Q: What does RPBE give for a single Ni adatom on θ-TaN(0001), with a full layer of NH in the places of the next N (unreacted on the surface) (remark: the same calculation in r2SCAN+rVV10 missed its lab check; an idealized termination)?
A: The binding energy against the free atom (positive if bound) is 1.73 eV.

Q: What does HSE06+D3(BJ)//r2SCAN+rVV10 give for a single Ir adatom on α-cristobalite SiO2(101) with 4.9 Cl per nm² (unreacted with the surface) (remark: the same calculation in r2SCAN+rVV10 missed its lab check; rests on an intact structure that is metastable against reacting with the surface)?
A: The binding energy against the free atom (positive if bound) is 1.55 eV.

Q: What does r2SCAN+rVV10 give for an isolated W atom on a single MoS₂ layer (unreacted on the surface) (remark: this method missed its lab check; rests on an intact structure that is metastable against reacting with the surface)?
A: The binding energy against the free atom (positive if bound) is 1.92 eV.

Task: estimate the rev-vdW-DF2 result for a single Mo adatom on Si(100)-(2×1), with one OH and one H on each dimer, and every OH on the same side of the row (adsorbate–surface reactions permitted) (remark: the same calculation in r2SCAN+rVV10 missed its lab check; an atom lies within the surface; it reacts with the surface, and a lower structure may well be missing).
Answer: binding energy against the free atom (positive if bound) 3.51 eV

Q: What does PBEsol give for an individual palladium atom on otherwise adsorbate-free W₂N(001) with a tetragonal β-Mo₂N-type lattice (unreacted on the surface) (remark: the same calculation in r2SCAN+rVV10 missed its lab check; the surface is metastable, as it has a lower form)?
A: The binding energy against the free atom (positive if bound) is 4.84 eV.

Q: What does r2SCAN+rVV10 give for a lone Co ad-atom on Al(111) (unreacted on the surface) (remark: this method missed its lab check)?
A: The binding energy against the free atom (positive if bound) is 3.16 eV.

Task: estimate the RPBE result for a single Ni adatom on Ru(0001), with a full layer of H in fcc hollows (including any reaction with the surface) (remark: the same calculation in r2SCAN+rVV10 missed its lab check; it reacts with the surface, and a lower structure may well be missing).
Answer: binding energy against the free atom (positive if bound) 2.83 eV

Task: estimate the PBEsol result for a single Pt adatom on clean α-Al₂O₃(0001) (unreacted on the surface) (remark: the same calculation in r2SCAN+rVV10 missed its lab check; the program warned about an electronic state).
Answer: binding energy against the free atom (positive if bound) 2.54 eV

Q: What does RPBE give for a lone Au ad-atom on Co(0001) (unreacted on the surface) (remark: the same calculation in r2SCAN+rVV10 missed its lab check)?
A: The binding energy against the free atom (positive if bound) is 2.59 eV.

Task: estimate the r2SCAN+rVV10 result for a single Ti adatom on monolayer h-BN (unreacted with the surface) (remark: this method missed its lab check).
Answer: binding energy against the free atom (positive if bound) 0.83 eV

Q: What does r2SCAN+rVV10 give for a lone Rh ad-atom on Ta(110) (unreacted on the surface) (remark: this method missed its lab check)?
A: The binding energy against the free atom (positive if bound) is 6.76 eV.

Task: estimate the r2SCAN+rVV10 result for a single Au adatom on clean TiN(100) (unreacted on the surface) (remark: this method missed its lab check; the program warned about an electronic state).
Answer: binding energy against the free atom (positive if bound) 2.83 eV